Crystal; Space group; Method; Rms displacement along one axis at 0 K (Lu) [Å]; Rms displacement along one axis at 0 K (Al) [Å]; Rms displacement along one axis at 0 K (O) [Å]
AlLu3O6; R-3; DFT (r2SCAN); 0.028; 0.043; 0.052